Simulation summary

DFT-LDA run on GeMgS₂ (space group P6₃mc) finished: lowest ω_opt(Γ) (< 0 if imaginary) = 28.50 cm^-1
HISS run on KAg2SbSe4 (space group I-42m) (remark: doubtful) finished: calculated band-gap energy = 1.54 eV